DFT results

hydroxylated monoclinic HfO2(-111), with 2.3 terminal OH and 2.3 bridging OH per nm², Hf atom (bonded to O and 11 C, and to O of the surface) of intact adsorbed Hf(MeCp)2Me(OMe), coverage 0.76 per nm²
functional: HSE06 ΔSCF on r2SCAN+rVV10 geometries
remark: its lab check passed, but had no case like this; less sure for a transition metal in a compound
Hf 4f7/2 relative binding energy (substrate line set to zero): -0.34 eV